Formula & Symmetry & Case & Method & Density of states within about 0.4 eV of the Fermi level [states/eV per atom] & Energy relative to the unstrained cell [meV/atom] & Shear stress [GPa] \\
\hline
NbW2MoS8 & No. 25 & +1.2% shear strain between [001] and [100] & rev-vdW-DF2 & 0.297 & 0.662 & 0.989 \\